Computed values

1. ZnAg₂Y₆ (Immm): r2SCAN Drude plasma frequency 1.81 eV, r.m.s. Fermi speed 1.88 ×10⁵ m/s, product of electrical resistivity ρ and carrier mean free path λ 30.4 ×10⁻¹⁶ Ω m², minimum plasma frequency 1.56 eV, max. plasma freq. 2.02 eV, ρλ product along the best axis 24.6 ×10⁻¹⁶ Ω m²
2. WTa₁₂ (R-3m): r2SCAN Drude plasma frequency 2.51 eV, r.m.s. Fermi speed 2.85 ×10⁵ m/s, product of electrical resistivity ρ and carrier mean free path λ 25.5 ×10⁻¹⁶ Ω m², minimum plasma frequency 2.11 eV, max. plasma freq. 2.69 eV, ρλ product along the best axis 24.5 ×10⁻¹⁶ Ω m²
3. Pa₂GdO₆ (Immm): r2SCAN Drude plasma frequency 1.30 eV, r.m.s. Fermi speed 1.59 ×10⁵ m/s, product of electrical resistivity ρ and carrier mean free path λ 47.8 ×10⁻¹⁶ Ω m², minimum plasma frequency 0.84 eV, max. plasma freq. 1.79 eV, ρλ product along the best axis 25.7 ×10⁻¹⁶ Ω m²
4. Zn₃Au₂Pd (P4/mmm): r2SCAN Drude plasma frequency 8.35 eV, r.m.s. Fermi speed 12.2 ×10⁵ m/s, product of electrical resistivity ρ and carrier mean free path λ 8.81 ×10⁻¹⁶ Ω m², minimum plasma frequency 7.69 eV, max. plasma freq. 8.66 eV, ρλ product along the best axis 8.12 ×10⁻¹⁶ Ω m²
5. CuIr₃ (R-3m): r2SCAN Drude plasma frequency 7.61 eV, r.m.s. Fermi speed 6.66 ×10⁵ m/s, product of electrical resistivity ρ and carrier mean free path λ 5.95 ×10⁻¹⁶ Ω m², minimum plasma frequency 6.13 eV, max. plasma freq. 8.25 eV, ρλ product along the best axis 5.09 ×10⁻¹⁶ Ω m²
6. ZnYCa₂ (P4mm): r2SCAN Drude plasma frequency 2.28 eV, r.m.s. Fermi speed 3.28 ×10⁵ m/s, product of electrical resistivity ρ and carrier mean free path λ 34.9 ×10⁻¹⁶ Ω m², minimum plasma frequency 2.25 eV, max. plasma freq. 2.34 eV, ρλ product along the best axis 33.6 ×10⁻¹⁶ Ω m²
7. TbAuSn (P63mc): r2SCAN Drude plasma frequency 1.61 eV, r.m.s. Fermi speed 4.28 ×10⁵ m/s, product of electrical resistivity ρ and carrier mean free path λ 111 ×10⁻¹⁶ Ω m², minimum plasma frequency 1.05 eV, max. plasma freq. 1.82 eV, ρλ product along the best axis 93.8 ×10⁻¹⁶ Ω m²
8. Nb₂Ta₄Hf (Ama2): r2SCAN Drude plasma frequency 2.34 eV, r.m.s. Fermi speed 2.48 ×10⁵ m/s, product of electrical resistivity ρ and carrier mean free path λ 24.0 ×10⁻¹⁶ Ω m², minimum plasma frequency 2.10 eV, max. plasma freq. 2.73 eV, ρλ product along the best axis 18.4 ×10⁻¹⁶ Ω m²
9. Sn₄AgPd₁₅ (P4/mmm): r2SCAN Drude plasma frequency 2.53 eV, r.m.s. Fermi speed 2.47 ×10⁵ m/s, product of electrical resistivity ρ and carrier mean free path λ 22.3 ×10⁻¹⁶ Ω m², minimum plasma frequency 1.92 eV, max. plasma freq. 2.79 eV, ρλ product along the best axis 19.0 ×10⁻¹⁶ Ω m²
10. SnPt₆Y (P4/mmm): r2SCAN Drude plasma frequency 3.77 eV, r.m.s. Fermi speed 4.20 ×10⁵ m/s, product of electrical resistivity ρ and carrier mean free path λ 16.9 ×10⁻¹⁶ Ω m², minimum plasma frequency 3.71 eV, max. plasma freq. 3.87 eV, ρλ product along the best axis 16.0 ×10⁻¹⁶ Ω m²
11. K₅TeO₆ (C2/m): r2SCAN Drude plasma frequency 0.59 eV, r.m.s. Fermi speed 0.54 ×10⁵ m/s, product of electrical resistivity ρ and carrier mean free path λ 82.4 ×10⁻¹⁶ Ω m², minimum plasma frequency 0.35 eV, max. plasma freq. 0.74 eV, ρλ product along the best axis 53.5 ×10⁻¹⁶ Ω m²
12. Ag5Se2F2 (C2/m): r2SCAN Drude plasma frequency 2.29 eV, r.m.s. Fermi speed 5.23 ×10⁵ m/s, product of electrical resistivity ρ and carrier mean free path λ 50.8 ×10⁻¹⁶ Ω m², minimum plasma frequency 0.89 eV, max. plasma freq. 3.44 eV, ρλ product along the best axis 23.1 ×10⁻¹⁶ Ω m²
13. AlAu₆Cu (Cmmm): r2SCAN Drude plasma frequency 7.03 eV, r.m.s. Fermi speed 10.9 ×10⁵ m/s, product of electrical resistivity ρ and carrier mean free path λ 11.2 ×10⁻¹⁶ Ω m², minimum plasma frequency 6.12 eV, max. plasma freq. 8.21 eV, ρλ product along the best axis 8.56 ×10⁻¹⁶ Ω m²
14. BiGa₂Pt₂ (I4/mmm): r2SCAN Drude plasma frequency 6.17 eV, r.m.s. Fermi speed 8.15 ×10⁵ m/s, product of electrical resistivity ρ and carrier mean free path λ 11.0 ×10⁻¹⁶ Ω m², minimum plasma frequency 4.77 eV, max. plasma freq. 6.76 eV, ρλ product along the best axis 9.44 ×10⁻¹⁶ Ω m²
15. Cm₂SiAt₂ (P-3m1): r2SCAN+rVV10 Drude plasma frequency 1.40 eV, r.m.s. Fermi speed 4.73 ×10⁵ m/s, product of electrical resistivity ρ and carrier mean free path λ 130 ×10⁻¹⁶ Ω m², minimum plasma frequency 0.27 eV, max. plasma freq. 1.70 eV, ρλ product along the best axis 88.1 ×10⁻¹⁶ Ω m²
16. ditantalum boride (I4/mcm): r2SCAN Drude plasma frequency 4.60 eV, r.m.s. Fermi speed 5.02 ×10⁵ m/s, product of electrical resistivity ρ and carrier mean free path λ 12.4 ×10⁻¹⁶ Ω m², minimum plasma frequency 3.68 eV, max. plasma freq. 6.03 eV, ρλ product along the best axis 7.56 ×10⁻¹⁶ Ω m²